rock-salt LaSb (space group Fm-3m), -1% biaxial strain in the (001) plane by PBEsol → mean Fermi velocity 5.158 10⁵ m/s, energy relative to the unstrained cell 3.697 meV/atom, mean in-plane stress, positive in tension -1.660 GPa